| formula | system | theory | pre-recoil Br–Si bond distance between the kicked species and the surface [Å] | QTAIM charge of the kicked Br atom prior to the kick [e] |
|---|---|---|---|---|
| initially clean Si(100)-p(2×2) (asymmetric dimers) with 5.1 HBr/nm² added | recoil ejection of Br from the surface, kick along the outward normal to the Br atom, which has 1 Br-Si bond to the surface and is outermost, 1.18 nm² cell at 0 K | r2SCAN meta-GGA | 2.23 | -0.66 |